Simulation summary

BaTiGeSi2O9 (Ama2), neutral O vacancy, O-rich by r2SCAN → formation energy 3.6 eV
Ag2GeTeS2 (Cc), neutral Ag vacancy, Ag-rich by r²SCAN+rVV10 → formation energy 0.5 eV